formula  symmetry  case  method  result
SrCa(O2)2  P4/mmm  temperature: 600, bands: hse06, doping: 19  Boltzmann transport at a constant relaxation time (r2SCAN's bands fitted to HSE06's, with spin-orbit coupling)  thermoelectric power from the band structure alone for 10¹⁹ electrons/cm³ at 600 K -368 μV/K; electron inertial (conductivity) effective mass at 600 K for n = 10¹⁹ cm⁻³ 0.67 mₑ; N_v*K* for 10¹⁹ electrons/cm³ at T = 600 K 1.5; (S²σ)_max for electron doping (CRTA, τ = 10 fs, T = 600 K) 35.9 μW/(cm K²); peak thermoelectric power factor (PF) for electrons along the most favorable axis at 600 K with a constant relaxation time of 10 fs 101.6 μW/(cm K²); n-type PF_best/PF_worst at 600 K and the optimal doping for the best axis 6.1
LaCuOTe  P4/nmm, no. 129  temperature: 600, bands: hse06, doping: 19  Boltzmann transport at a constant relaxation time (r2SCAN's bands fitted to HSE06's, with spin-orbit coupling)  thermoelectric power from the band structure alone for 10¹⁹ electrons/cm³ at 600 K -396 μV/K; electron inertial (conductivity) effective mass at 600 K for n = 10¹⁹ cm⁻³ 0.57 mₑ; N_v*K* for 10¹⁹ electrons/cm³ at T = 600 K 2.6; (S²σ)_max for electron doping (CRTA, τ = 10 fs, T = 600 K) 54.8 μW/(cm K²); peak thermoelectric power factor (PF) for electrons along the most favorable axis at 600 K with a constant relaxation time of 10 fs 89.3 μW/(cm K²); n-type PF_best/PF_worst at 600 K and the optimal doping for the best axis 2.2
Si₂TeSe₂  Cc, no. 9  temperature: 600, bands: hse06, doping: 19  Boltzmann transport at a constant relaxation time (r2SCAN's bands fitted to HSE06's, with spin-orbit coupling)  thermoelectric power from the band structure alone for 10¹⁹ electrons/cm³ at 600 K -510 μV/K; electron inertial (conductivity) effective mass at 600 K for n = 10¹⁹ cm⁻³ 1.24 mₑ; N_v*K* for 10¹⁹ electrons/cm³ at T = 600 K 3.1; (S²σ)_max for electron doping (CRTA, τ = 10 fs, T = 600 K) 35.1 μW/(cm K²); peak thermoelectric power factor (PF) for electrons along the most favorable axis at 600 K with a constant relaxation time of 10 fs 58.7 μW/(cm K²); n-type PF_best/PF_worst at 600 K and the optimal doping for the best axis 3.0
ordered Mg₀.₅Cd₀.₅GeP₂  I4̄, no. 82  temperature: 600, bands: hse06, doping: 19  Boltzmann transport at a constant relaxation time (r2SCAN's bands fitted to HSE06's, with spin-orbit coupling)  thermoelectric power from the band structure alone for 10¹⁹ electrons/cm³ at 600 K -425 μV/K; electron inertial (conductivity) effective mass at 600 K for n = 10¹⁹ cm⁻³ 0.43 mₑ; N_v*K* for 10¹⁹ electrons/cm³ at T = 600 K 5.7; (S²σ)_max for electron doping (CRTA, τ = 10 fs, T = 600 K) 58.1 μW/(cm K²); peak thermoelectric power factor (PF) for electrons along the most favorable axis at 600 K with a constant relaxation time of 10 fs 59.3 μW/(cm K²); n-type PF_best/PF_worst at 600 K and the optimal doping for the best axis 1.1
Th₂Se₅  Pbcn, no. 60  temperature: 600, bands: hse06, doping: 19  Boltzmann transport at a constant relaxation time (r2SCAN's bands fitted to HSE06's, with spin-orbit coupling)  thermoelectric power from the band structure alone for 10¹⁹ electrons/cm³ at 600 K -468 μV/K; electron inertial (conductivity) effective mass at 600 K for n = 10¹⁹ cm⁻³ 0.22 mₑ; N_v*K* for 10¹⁹ electrons/cm³ at T = 600 K 26.1; (S²σ)_max for electron doping (CRTA, τ = 10 fs, T = 600 K) 131.9 μW/(cm K²); peak thermoelectric power factor (PF) for electrons along the most favorable axis at 600 K with a constant relaxation time of 10 fs 201.0 μW/(cm K²); n-type PF_best/PF_worst at 600 K and the optimal doping for the best axis 366.9
PbSnTe2  R-3m  temperature: 600, doping: 19  a constant relaxation time in r2SCAN with spin-orbit coupling  thermoelectric power from the band structure alone for 10¹⁹ electrons/cm³ at 600 K -133 μV/K; thermoelectric power from the band structure alone for 10¹⁹ holes/cm³ at 600 K 202 μV/K
BeZnSi₂P₄  I4̄, no. 82  temperature: 600, bands: hse06, doping: 19  Boltzmann transport at a constant relaxation time (r2SCAN's bands fitted to HSE06's, with spin-orbit coupling)  thermoelectric power from the band structure alone for 10¹⁹ electrons/cm³ at 600 K -394 μV/K; electron inertial (conductivity) effective mass at 600 K for n = 10¹⁹ cm⁻³ 0.39 mₑ; N_v*K* for 10¹⁹ electrons/cm³ at T = 600 K 4.5; (S²σ)_max for electron doping (CRTA, τ = 10 fs, T = 600 K) 33.2 μW/(cm K²); peak thermoelectric power factor (PF) for electrons along the most favorable axis at 600 K with a constant relaxation time of 10 fs 34.6 μW/(cm K²); n-type PF_best/PF_worst at 600 K and the optimal doping for the best axis 1.1
Sr₄ZrN₄  P1̄, no. 2  temperature: 600, bands: hse06, doping: 19  Boltzmann transport at a constant relaxation time (r2SCAN's bands fitted to HSE06's, with spin-orbit coupling)  thermoelectric power from the band structure alone for 10¹⁹ electrons/cm³ at 600 K -268 μV/K; electron inertial (conductivity) effective mass at 600 K for n = 10¹⁹ cm⁻³ 0.42 mₑ; N_v*K* for 10¹⁹ electrons/cm³ at T = 600 K 0.9; (S²σ)_max for electron doping (CRTA, τ = 10 fs, T = 600 K) 7.0 μW/(cm K²); peak thermoelectric power factor (PF) for electrons along the most favorable axis at 600 K with a constant relaxation time of 10 fs 8.7 μW/(cm K²); n-type PF_best/PF_worst at 600 K and the optimal doping for the best axis 1.7
Cu₂HgSiS₄  Pmn2₁, no. 31  temperature: 600, bands: hse06, doping: 19  Boltzmann transport at a constant relaxation time (r2SCAN's bands fitted to HSE06's, with spin-orbit coupling)  thermoelectric power from the band structure alone for 10¹⁹ electrons/cm³ at 600 K -216 μV/K; electron inertial (conductivity) effective mass at 600 K for n = 10¹⁹ cm⁻³ 0.28 mₑ; N_v*K* for 10¹⁹ electrons/cm³ at T = 600 K 0.9; (S²σ)_max for electron doping (CRTA, τ = 10 fs, T = 600 K) 5.5 μW/(cm K²); peak thermoelectric power factor (PF) for electrons along the most favorable axis at 600 K with a constant relaxation time of 10 fs 8.5 μW/(cm K²); n-type PF_best/PF_worst at 600 K and the optimal doping for the best axis 3.5
Cu₂CdGeTe₂S₂  Pmn2₁, no. 31  temperature: 600, bands: hse06, doping: 19  Boltzmann transport at a constant relaxation time (r2SCAN's bands fitted to HSE06's, with spin-orbit coupling)  thermoelectric power from the band structure alone for 10¹⁹ electrons/cm³ at 600 K -412 μV/K; electron inertial (conductivity) effective mass at 600 K for n = 10¹⁹ cm⁻³ 0.58 mₑ; N_v*K* for 10¹⁹ electrons/cm³ at T = 600 K 3.1; (S²σ)_max for electron doping (CRTA, τ = 10 fs, T = 600 K) 33.8 μW/(cm K²); peak thermoelectric power factor (PF) for electrons along the most favorable axis at 600 K with a constant relaxation time of 10 fs 49.9 μW/(cm K²); n-type PF_best/PF_worst at 600 K and the optimal doping for the best axis 2.9
KSn  I4₁/acd, no. 142  temperature: 600, doping: 19  a constant relaxation time in r2SCAN with spin-orbit coupling  thermoelectric power from the band structure alone for 10¹⁹ electrons/cm³ at 600 K -471 μV/K; thermoelectric power from the band structure alone for 10¹⁹ holes/cm³ at 600 K 382 μV/K
YAgTe₂  P4̄2₁m, no. 113  temperature: 600, bands: hse06, doping: 19  Boltzmann transport at a constant relaxation time (r2SCAN's bands fitted to HSE06's, with spin-orbit coupling)  thermoelectric power from the band structure alone for 10¹⁹ electrons/cm³ at 600 K -403 μV/K; electron inertial (conductivity) effective mass at 600 K for n = 10¹⁹ cm⁻³ 0.60 mₑ; N_v*K* for 10¹⁹ electrons/cm³ at T = 600 K 2.7; (S²σ)_max for electron doping (CRTA, τ = 10 fs, T = 600 K) 40.1 μW/(cm K²); peak thermoelectric power factor (PF) for electrons along the most favorable axis at 600 K with a constant relaxation time of 10 fs 57.1 μW/(cm K²); n-type PF_best/PF_worst at 600 K and the optimal doping for the best axis 2.1
CuGePS  R3m  temperature: 600, bands: hse06, doping: 19  Boltzmann transport at a constant relaxation time (r2SCAN's bands fitted to HSE06's, with spin-orbit coupling)  thermoelectric power from the band structure alone for 10¹⁹ electrons/cm³ at 600 K -366 μV/K; electron inertial (conductivity) effective mass at 600 K for n = 10¹⁹ cm⁻³ 0.29 mₑ; N_v*K* for 10¹⁹ electrons/cm³ at T = 600 K 5.1; (S²σ)_max for electron doping (CRTA, τ = 10 fs, T = 600 K) 36.2 μW/(cm K²); peak thermoelectric power factor (PF) for electrons along the most favorable axis at 600 K with a constant relaxation time of 10 fs 49.4 μW/(cm K²); n-type PF_best/PF_worst at 600 K and the optimal doping for the best axis 4.5
SiTeS  P21/c  temperature: 600, bands: hse06, doping: 19  Boltzmann transport at a constant relaxation time (r2SCAN's bands fitted to HSE06's, with spin-orbit coupling)  thermoelectric power from the band structure alone for 10¹⁹ electrons/cm³ at 600 K -459 μV/K; electron inertial (conductivity) effective mass at 600 K for n = 10¹⁹ cm⁻³ 0.91 mₑ; N_v*K* for 10¹⁹ electrons/cm³ at T = 600 K 2.7; (S²σ)_max for electron doping (CRTA, τ = 10 fs, T = 600 K) 25.9 μW/(cm K²); peak thermoelectric power factor (PF) for electrons along the most favorable axis at 600 K with a constant relaxation time of 10 fs 39.1 μW/(cm K²); n-type PF_best/PF_worst at 600 K and the optimal doping for the best axis 17.7
PdSeS  P2₁2₁2₁, no. 19  temperature: 600, bands: hse06, doping: 19  Boltzmann transport at a constant relaxation time (r2SCAN's bands fitted to HSE06's, with spin-orbit coupling)  thermoelectric power from the band structure alone for 10¹⁹ electrons/cm³ at 600 K -407 μV/K; electron inertial (conductivity) effective mass at 600 K for n = 10¹⁹ cm⁻³ 0.53 mₑ; N_v*K* for 10¹⁹ electrons/cm³ at T = 600 K 3.4; (S²σ)_max for electron doping (CRTA, τ = 10 fs, T = 600 K) 28.0 μW/(cm K²); peak thermoelectric power factor (PF) for electrons along the most favorable axis at 600 K with a constant relaxation time of 10 fs 50.5 μW/(cm K²); n-type PF_best/PF_worst at 600 K and the optimal doping for the best axis 5.8
Na₂ZnPtO₄  P2/c, no. 13  temperature: 600, bands: hse06, doping: 19  Boltzmann transport at a constant relaxation time (r2SCAN's bands fitted to HSE06's, with spin-orbit coupling)  thermoelectric power from the band structure alone for 10¹⁹ electrons/cm³ at 600 K -499 μV/K; electron inertial (conductivity) effective mass at 600 K for n = 10¹⁹ cm⁻³ 1.74 mₑ; N_v*K* for 10¹⁹ electrons/cm³ at T = 600 K 1.7; (S²σ)_max for electron doping (CRTA, τ = 10 fs, T = 600 K) 21.7 μW/(cm K²); peak thermoelectric power factor (PF) for electrons along the most favorable axis at 600 K with a constant relaxation time of 10 fs 37.1 μW/(cm K²); n-type PF_best/PF_worst at 600 K and the optimal doping for the best axis 4.0